DFT results

We ran transition-state theory on r2SCAN+rVV10 (no better than guessing on published processes) on the initial uptake of pentakis(dimethylamido)tantalum with no inhibitor on bare Cu(111) versus amorphous SiO2 with 4.1 OH per nm² (precursor at 10 Pa) (remark: this method missed its lab check on sticking probabilities; first steps on ideal surfaces, not a film's selectivity; one patch of a glass that a learned potential made; the slab has a lower form; this approach missed its lab check on selectivity; uptake on Cu(111) may be too high) and found that its log10 of the uptake selectivity for Cu(111) over SiO2 (ratio of rates) at 150 °C is 0.0, its log10 of the uptake selectivity for Cu(111) over SiO2 (ratio of rates) at 250 °C is 0.0 and its log10 of the uptake selectivity for Cu(111) over SiO2 (ratio of rates) at 350 °C is -0.2.